Within PBEsol, Rb2S (Pnma) is found to have a direction-averaged hole mass mh (harmonic mean) of 1.650 m_0.
CaO6SrTi2 (I-42m) was studied in rigid-ion Morse (force field), where its volume per atom equals 12 Å3/atom.